Sr2SeS (space group P4/mmm) by DFT (PBEsol) → frequency of the highest optical mode at Γ in the computed cell 184.3 cm^-1, mixing energy relative to SrS and SrSe in the Fm-3m structure 14.23 meV per atom